Calculated properties

[DFT (LDA)] monoclinic MoReS4 [C2/m], 2D form, 1 monolayer (remark: doubtful: it includes the strain energy of another functional's geometry): enthalpy of formation = -0.78 eV per atom
[hybrid DFT (HSE06)] tetragonal MgSc3Pd2(110) surface [P4/mmm], thickness t = 11.9 Å: computed electronic band gap = 0.00 eV